Hf3Zn2In in P4/mmm, No. 123, uniaxially strained by +1% along [001] / HSE06 / calculated energy band gap 0.00 eV
SrMgSb in I4/mmm, No. 139, under 4 GPa / HSE06 / calculated energy band gap 0.00 eV
Ba3MgO4 in Pm-3m / MACE-MPA-0 (machine-learned potential) / Θ_D (elastic) 343.0 K
TaAu2 in I4/mmm, No. 139 / MACE-MPA-0 (machine-learned potential) (remark: doubtful: the cell is unstable against strain in DFT) / stiffness matrix element C11 214.7 GPa / stiffness matrix element C12 251.2 GPa / stiffness matrix element C13 188.0 GPa / stiffness matrix element C33 310.3 GPa / stiffness matrix element C44 67.20 GPa
Be3Zn5S7Se in P3m1, No. 156 / r2SCAN / formation energy -1.01 eV/atom
Pd3Au in I4/mmm, No. 139, -0.75% isotropic strain within the (100) plane / PBEsol / cell volume per atom 15.1 A^3/atom
InGa2P2As in P1, No. 1 / PBEsol / average electron effective mass 0.06 m_e
Ba2Rh2Ga in R-3m, No. 166 / PBEsol / formation energy -0.43 eV/atom
Hf3TaPd2 in P4mm, No. 99 / PET-OMat-S (machine-learned potential) (remark: without LO-TO splitting) / highest optical phonon frequency at Γ 175 cm^-1
HfZrHg2 in P4mm, No. 99 / rev-vdW-DF2 / cell volume per atom 21.7 A^3/atom
BaCaCd2Ag2 in P-3m1 / r²SCAN+SOC / formation energy -0.33 eV/atom
SnGe3C2 in Cm, No. 8 / PBEsol+SOC / D(E) averaged from about 0.2 eV below to about 0.2 eV above E_F 0.293 states/eV per atom
BeCN2 in I-4m2, No. 119, under 2.5 GPa / evGW0@PBEsol / calculated direct band gap 6.404 eV
Ni2AuGa in Fm-3m, No. 225 / PBEsol / cell volume per atom 12.8 A^3/atom
Ga2AlP3 in I-4m2, +3% biaxial strain in the (001) plane, other dimensions held / DD-r²SCANH / calculated direct band gap 2.337 eV
InGaAl3As5 in R3m / PBEsol (remark: without LO-TO splitting) / highest optical phonon frequency at Γ 374 cm^-1